Q: What does DFT-PBEsol give for ruthenium at the iron position (Ru(Fe)) (next to 6 Fe and 6 Ni) in intermetallic Fe2PtNi5 (space group R3m, no. 160) (12.5% Ru)?
A: The density of states within about 0.4 eV of the Fermi level is 1.294 states/eV per atom, the spin polarisation near the Fermi level is -44.08 %, the net spin moment of the cell is 32.43 μB and the largest spin moment on one atom is 2.712 μB.

Q: What does DFT-r2SCAN give for V4AlGa5 (space group P1)?
A: The formation energy is -0.21 eV/atom.

Task: estimate the r²SCAN+SOC result for indium at the tin position (In(Sn)) in intermetallic Ti3Sn (space group Pm-3n, no. 223) (1 in 8).
Answer: density of states within about 0.4 eV of the Fermi level 1.419 states/eV per atom

Q: What does LMBJ give for lutetium at the tin position (Lu(Sn)) in cubic SnO2 (space group Pa-3, no. 205) (1 in 8)?
A: The net spin moment of the cell is 1 μB and the largest spin moment on one atom is 0.111 μB.

Task: estimate the DFT-PBEsol result for a thin film exposing the (100) face of intermetallic Mg2Ru2Sn (about 10 Å thick (on the ordered crystal's own axes), with Zn for the outermost Mg).
Answer: mean distance to the nearest neighbour 2.533 Å, height between the outermost atoms 7.879 Å and distance from a replaced site to the nearest atom of the rest of the film 2.594 Å

Q: What does SG4 give for a (010) slab of calcium aluminum silicide (Ca2AlSi) (space group Amm2, no. 38) (19.9 Å film)?
A: The work function is 3.31 eV.

Q: What does DFT-HSE06 give for niobium at the tantalum position (Nb(Ta)) (site 1 of 3) in tantalum molybdenum carbide (TaMoC2) (space group P3, no. 143) (1 in 9)?
A: The density of states within about 0.4 eV of the Fermi level is 0.230 states/eV per atom.

Q: What does DFT-PBEsol give for a thin film exposing the (10-10) face of intermetallic Ti2Sn (about 8 Å thick, with Ga for the outermost Sn)?
A: The density of states within about 0.2 eV of the Fermi level is 1.256 states/eV per atom, the spin polarisation near the Fermi level is -4.06 % and the largest spin moment on one atom is 0.437 μB.

Q: What does DFT-PBEsol give for selenium at the phosphorus position (Se(P)) (site 2 of 2) in In5P3S3 (space group Pm, no. 6) (1 in 9)?
A: The theoretical widest gap near the Fermi level is 0.483 eV and the theoretical gap between filled and empty levels is 0.000 eV.

Task: estimate the DFT-PBEsol result for Cd substituting for Mg (14-fold site) in Ca2Mg3Y (space group P4/mmm) (1 in 12).
Answer: density of states within about 0.4 eV of the Fermi level 0.912 states/eV per atom

Task: estimate the DFT (LDA) result for thallium palladium mercury chloride (Tl2PdHgCl6) (space group C2/m, no. 12) (remark: doubtful: it includes the strain energy of another functional's geometry).
Answer: formation energy -0.81 eV/atom

Q: What does DFT-r2SCAN give for carbon at the nitrogen position (C(N)) (next to 1 Al, 1 In and 4 Sc) in scandium indium aluminum nitride (Sc5In2AlN8) (space group C222, no. 21) (1 in 16)?
A: The substitution energy is 3.88 eV.

Task: estimate the DFT-r2SCAN result for a (110) slab of potassium aluminum titanium oxide (KAlTi2O6) (space group C2/c, no. 15) (13.5 Å film).
Answer: surface energy 0.73 J/m2

Q: What does DFT-PBEsol give for Fe5AgGe2 (space group R3m) (close pair) (remark: doubtful)?
A: The interaction energy of the pair (negative for attraction) is -0.250 eV.

Q: What does HISS give for lithium at the copper position (Li(Cu)) (5-fold site) in intermetallic Sr2Cu3InSn4 (space group P-4m2, no. 115) (1 in 12)?
A: The density of states within about 0.4 eV of the Fermi level is 0.257 states/eV per atom.

Q: What does r²SCAN+rVV10 give for the In4NP2As (010) surface (space group Cm, no. 8) (6.0 Å film)?
A: The surface energy is 0.82 J/m2.